compound & system & theory & remark & result \\
\hline
amorphous Si₃N₄ surface with 4.3 NH₂ nm⁻² and 4.3 NH nm⁻² & MoCl5 adsorbed on a full inhibitor layer of acetic acid (bound by AcOH + NH2* → C2H3O2* + NH3; 4.3 per nm²), less one molecule per cell,, 1.16 nm² supercell & r²SCAN+rVV10 & one patch of a glass that a learned potential made; the slab has a lower form & shortest Cl–H distance between the molecule and the surface (Cl in the molecule, H in the surface) 2.49 angstrom; shortest distance from the molecule's Mo to an inhibitor's O 2.12 angstrom; precursor Mo height relative to the top of the undisturbed layer (highest heavy atom) 0.5 angstrom; net Bader charge on the adsorbed molecule -0.15 e \\
a-Al₂O₃ with an OH site density of 7.2 sites/nm² & MoCl5 adsorbed on a full inhibitor layer of ethanethiol (bound by EtSH + OH* → C2H5S* + H2O; 4.5 per nm²), less one molecule per cell,, 1.11 nm² supercell & r²SCAN+rVV10 & one patch of a glass that a learned potential made; the slab has a lower form & shortest Cl–H distance between the molecule and the surface (Cl in the molecule, H in the surface) 2.07 angstrom; shortest Mo–O distance between the molecule and the surface (Mo in the molecule, O in the surface) 2.18 angstrom; precursor Mo height relative to the top of the undisturbed layer (highest heavy atom) 0.1 angstrom; net Bader charge on the adsorbed molecule -0.36 e \\
amorphous SiO2 with 4.1 OH per nm² & MoCl5 adsorbed on a full inhibitor layer of tris(dimethylamino)(methyl)silane (bound by SiMe(NMe2)3 + H* → SiC5H15N2* + C2H7N; 1.4 per nm²), less one molecule per cell,, 1.45 nm² cell & r²SCAN+rVV10 & one patch of a glass that a learned potential made; the slab has a lower form & shortest Cl–H distance between the molecule and the surface (Cl in the molecule, H in the surface) 2.02 angstrom; shortest Mo–O distance between the molecule and the surface (Mo in the molecule, O in the surface) 2.34 angstrom; precursor Mo height relative to the top of the undisturbed layer (highest heavy atom) -1.8 angstrom; net Bader charge on the adsorbed molecule -0.22 e \\